crystal & case & theory & remark & minimum bond distance r_min(Mo–Mo) [Å] & max. Mo-Mo bond distance [Å] & molybdenum–chlorine bond distance to the adsorbate [Å] & molybdenum–titanium bond distance to the adsorbate [Å] \\
\hline
Mo(110) with one threefold-site O atom per two top-layer Mo atoms (2×1 periodicity) & surface Mo atom (bonded to 10 Mo, and to Cl and Ti of the adsorbate; 1.1 Å below the adsorbate-free surface's top heavy atom) beside reacted TiCl4 (split into Cl2Ti (on Mo and O) and 2 × Cl (on Mo)), adsorption density 0.89 nm⁻² & r2SCAN+rVV10 & other products may be lower & 2.53 & 3.26 & 2.53 & 3.13 \\